DFT results

With DFT-LDA, we obtain for tetragonal WMoS6 (space group P4/mmm) a density of states within about 0.2 eV of the Fermi level of 0.604 states/eV per atom.

With DFT (PBE), we obtain for ZrSnS2Se2 (space group Cm) (+2.4% biaxial strain in the (100) plane) a density of states within about 0.2 eV of the Fermi level of 0.168 states/eV per atom.

With vdW-DF-cx, we obtain for full-Heusler Co2FeAl (uniaxially strained by +1% along [001]) (remark: doubtful) a density of states within about 0.2 eV of the Fermi level of 0.276 states/eV per atom and a spin polarisation near the Fermi level of 60.14 %.

Calculations on tetragonal HfZrN2 (space group P4/nmm) (lattice fixed to that of HfTiN2) with DFT-LDA yield a density of states within about 0.2 eV of the Fermi level of 0.276 states/eV per atom.

Calculations on rhombohedral IrCu5 (space group R-3m) with TPSS yield a density of states within about 0.2 eV of the Fermi level of 0.620 states/eV per atom.

With rSCAN, we obtain for tetragonal Bi2TiAlO6 (space group I4/m) (P = 3 GPa) (remark: doubtful) a density of states within about 0.2 eV of the Fermi level of 0.333 states/eV per atom.

With vdW-DF2, we obtain for tetragonal Pb2HfNbO6 (space group P4/mmm) a density of states within about 0.2 eV of the Fermi level of 0.452 states/eV per atom.

Calculations on VZr2S2Se4 (space group C2/m) with DFT (PBEsol) yield a density of states within about 0.2 eV of the Fermi level of 0.546 states/eV per atom, a spin polarisation near the Fermi level of 74.91 % and a largest spin moment on one atom of 1.124 μB.